adsorbate-free Cu(100) surface, ordered monolayer of the thiol C12H10S (R-SH → RS* + ½ H2, R = biphenyl-4-yl), 4.51 × 10¹⁴ molecules/cm², 2 per cell by optB88-vdW on rev-vdW-DF2 geometries (remark: not checked against measurements; noisy by about 0.05 eV) => work function of the uncoated surface 4.83 eV